Computed values

HSE06@PBE predicts that a sheet of W2MoS4Se2 (remark: doubtful) has an E_vac − E_VBM of 6.0 eV.

r2SCAN meta-GGA gives a nanosheet of SnSSe (remark: doubtful) an E_vac − E_VBM of 6.3 eV.